DFT (LDA) gives AuO₂ (R-3m, No. 166) (remark: doubtful: it includes the strain energy of another functional's geometry) a total energy per atom relative to the Fmmm (form 1) polymorph of -167.6 meV per atom.